Simulation summary

| compound | space group | method | remark | calculated band gap [eV] |
|---|---|---|---|---|
| hexagonal FrCmO2 | P6_3/mmc, hexagonal | HSE | - | 3.32 |
| Ag3Zn8 | C2/m | r²SCAN | - | 0.00 |
| monoclinic Cu2SSe2Zr | C2/m, monoclinic | r²SCAN | - | 0.40 |
| rhombohedral I8Li6Ti | R-3m, rhombohedral | r2SCAN+U+rVV10 | - | 2.26 |
| triclinic C8H12O2 | P-1, triclinic | HSE | - | 6.74 |
| hexagonal AuGePr | P6_3mc, hexagonal | r²SCAN | 4f levels left out | 0.00 |
| monoclinic H16N4O7P2 | C2/c, monoclinic | HSE | - | 6.55 |
| monoclinic CaSc2Se4 | P2/m, monoclinic | HSE | - | 1.53 |
| AcCdCr2O8 | I-4m2 | HSE | - | 1.74 |
| monoclinic CrIr6Ni5 | C2/m, monoclinic | HSE | - | 0.00 |
| orthorhombic GeSr | Pnma, orthorhombic | r²SCAN | - | 0.00 |
| orthorhombic LaMg2Sb2 | Cmcm, orthorhombic | HSE | - | 0.00 |
| Nb2Se | C2/m | HSE | - | 0.00 |
| monoclinic Cr2CuNiO8 | C2/m, monoclinic | HSE | - | 2.52 |
| K2Pa2O5F2 | I4/mmm | HSE | - | 4.73 |
| trigonal Nd2S2Te | P-3m1, trigonal | HSE | 4f levels left out | 2.37 |